DFT results

Within r2SCAN, the Hf–H complex (Hf_Al–H_i) in α-aluminum(III) oxide [R-3c] (q = -2) (remark: the vacancy's electrons may be shared out unevenly) is found to have a Bader charge of O (one atom 1.2 Å from the defect's centre) of -1.58 e, a Bader charge of Al (one atom 1.8 Å from the defect's centre) of 2.48 e, a Bader charge of Al (one atom 2.2 Å from the defect's centre) of 2.48 e, a Bader charge of O (one atom 2.3 Å from the defect's centre) of -1.62 e, a Bader charge of Al (one atom 2.3 Å from the defect's centre) of 2.06 e and a Bader charge of O (mean over 2 atoms 2.6 Å from the defect's centre) of -1.58 e.